DFT results

## orthorhombic Ni$_2$InBi (space group Pmn2$_1$, orthorhombic), (010) in-plane biaxial strain of +1.5%
DFT (PBE) results
lattice parameter a: 4.139 Å
b: 6.403 Å
lattice parameter c: 5.436 Å
theoretical density: 10.17 g/cm³
mean NN distance: 2.663 Å
distance from indium to the closest atom in its first coordination shell: 2.647 Å

## TaWMoP3 (space group Amm2), +1.2% uniaxial strain along [100]
DFT (PBEsol) results
atomic volume: 14.7 Å³ per atom

## MnFe3N (space group P4/mmm)
DFT (PBE) results
density of electronic states g(E) within roughly 0.2 eV on either side of the Fermi level: 1.120 states/eV per atom
spin polarization near E$_F$: -33.20 %
largest local spin magnetic moment μ$_{spin}$: 2.943 μ_B

## orthorhombic Li$_2$HOCl (space group Pnma, orthorhombic), (001) in-plane biaxial strain of -1.2%
PET-OMAD-S (machine-learned potential) results
strain energy per atom: 0.649 meV per atom
⟨σ$_∥$⟩ (tension positive): -0.597 GPa